Computed values

tantalum diantimonide (C2/m) was studied in r²SCAN, where its solar absorptivity of the opaque material equals 52 %, its visible light transmittance of a 10 nm film equals 20 %, its width of the photon-energy range with hyperbolic dispersion equals 0.00 eV and its mean imaginary part of the interband dielectric function from 800 to 2500 nm equals 17.
NaDyPd$_{6}$O$_{8}$ (Pm$\bar{3}$) was studied in r²SCAN, where its solar absorptivity of the opaque material equals 62 %, its visible light transmittance of a 10 nm film equals 47 % and its mean imaginary part of the interband dielectric function from 800 to 2500 nm equals 9.9.
Within r2SCAN+rVV10, SrPb$_{2}$Sb$_{2}$ (R$\bar{3}$m) is found to have a solar absorptivity of the opaque material of 51 %, a visible light transmittance of a 10 nm film of 17 %, a width of the photon-energy range with hyperbolic dispersion of 0.00 eV and a mean imaginary part of the interband dielectric function from 800 to 2500 nm of 6.1.
ScNiAs (Pnma) was studied in r²SCAN, where its solar absorptivity of the opaque material equals 50 %, its visible light transmittance of a 10 nm film equals 23 %, its width of the photon-energy range with hyperbolic dispersion equals 0.00 eV and its mean imaginary part of the interband dielectric function from 800 to 2500 nm equals 22.
Within r²SCAN, Ca$_{5}$Ge$_{2}$Si (I4/mcm) is found to have a solar absorptivity of the opaque material of 57 %, a visible light transmittance of a 10 nm film of 22 %, a width of the photon-energy range with hyperbolic dispersion of 0.00 eV and a mean imaginary part of the interband dielectric function from 800 to 2500 nm of 5.9.
Sc$_{2}$Ir$_{5}$AlB$_{2}$ (P4/mbm) was studied in r²SCAN, where its solar absorptivity of the opaque material equals 51 %, its visible light transmittance of a 10 nm film equals 21 %, its width of the photon-energy range with hyperbolic dispersion equals 0.00 eV and its mean imaginary part of the interband dielectric function from 800 to 2500 nm equals 22.
InSbTe$_{3}$ (P2$_{1}$/m) was studied in r2SCAN+rVV10, where its solar absorptivity of the opaque material equals 49 %, its visible light transmittance of a 10 nm film equals 18 %, its width of the photon-energy range with hyperbolic dispersion equals 0.00 eV and its mean imaginary part of the interband dielectric function from 800 to 2500 nm equals 12.
SrRh$_{4}$In$_{2}$Ge$_{4}$ (I$\bar{4}$2m) was studied in r²SCAN, where its solar absorptivity of the opaque material equals 50 %, its visible light transmittance of a 10 nm film equals 17 %, its width of the photon-energy range with hyperbolic dispersion equals 0.00 eV and its mean imaginary part of the interband dielectric function from 800 to 2500 nm equals 14.
Within r²SCAN, MnAl$_{3}$ (P4$_{2}$/mnm) is found to have a solar absorptivity of the opaque material of 51 %, a visible light transmittance of a 10 nm film of 20 %, a width of the photon-energy range with hyperbolic dispersion of 0.00 eV and a mean imaginary part of the interband dielectric function from 800 to 2500 nm of 17.
Within r²SCAN, Ba$_{4}$PtGa$_{4}$ (P4$_{2}$/nmc) is found to have a solar absorptivity of the opaque material of 48 %, a visible light transmittance of a 10 nm film of 23 %, a width of the photon-energy range with hyperbolic dispersion of 0.00 eV and a mean imaginary part of the interband dielectric function from 800 to 2500 nm of 24.
Within r²SCAN, NiRuGe$_{2}$ (Pmc2$_{1}$) is found to have a solar absorptivity of the opaque material of 48 %, a visible light transmittance of a 10 nm film of 23 %, a width of the photon-energy range with hyperbolic dispersion of 0.00 eV and a mean imaginary part of the interband dielectric function from 800 to 2500 nm of 30.
Bi$_{4}$SeS$_{2}$ (R$\bar{3}$m) was studied in r2SCAN+rVV10, where its solar absorptivity of the opaque material equals 53 %, its visible light transmittance of a 10 nm film equals 26 %, its width of the photon-energy range with hyperbolic dispersion equals 0.00 eV and its mean imaginary part of the interband dielectric function from 800 to 2500 nm equals 20.
Within r2SCAN+rVV10, CuAuGa$_{2}$Te$_{4}$ (I$\bar{4}$2m) is found to have a solar absorptivity of the opaque material of 66 %, a visible light transmittance of a 10 nm film of 50 %, a width of the photon-energy range with hyperbolic dispersion of 0.00 eV and a mean imaginary part of the interband dielectric function from 800 to 2500 nm of 5.7.
Gd$_{2}$MgTl (Fm$\bar{3}$m) was studied in r²SCAN, where its solar absorptivity of the opaque material equals 45 %, its visible light transmittance of a 10 nm film equals 22 % and its mean imaginary part of the interband dielectric function from 800 to 2500 nm equals 33.
Within r²SCAN, chromium(III) nitride (P6$_{3}$/mmc) is found to have a solar absorptivity of the opaque material of 55 %, a visible light transmittance of a 10 nm film of 25 % and a mean imaginary part of the interband dielectric function from 800 to 2500 nm of 16.
Within r²SCAN, LiBaCuAs$_{2}$ (I$\bar{4}$m2) is found to have a solar absorptivity of the opaque material of 61 %, a visible light transmittance of a 10 nm film of 35 %, a width of the photon-energy range with hyperbolic dispersion of 0.00 eV and a mean imaginary part of the interband dielectric function from 800 to 2500 nm of 8.9.